Computed values

formula, symmetry, case, theory, remark, result
Si, No. 227, "Zr interstitial at the interstitial-type Frank partial dislocation, Burgers vector 1/3⟨111⟩, line along ⟨110⟩, fault plane (111), core structure: 5/7 ring, with every atom fourfold, one defect per 15.4 Å of line", r²SCAN, this method missed its lab check, "segregation energy to the dislocation with EF at VBM + 0.16 eV, sign chosen so that positive means attraction 1.63 eV; segregation energy to the dislocation with EF at VBM + 0.42 eV, sign chosen so that positive means attraction 1.80 eV"
the product complex of the gas-phase abstraction WOF4 + GeH3 → WOF3 + GeH3F, -, doublet, ωB97X-D3(BJ), -, "S_rel (298 K, 1 bar, separated reactants as zero) -125.3 J/(mol K); q_Hirshfeld (first reactant fragment) -0.39 e; net spin population on the first reactant fragment 0.99"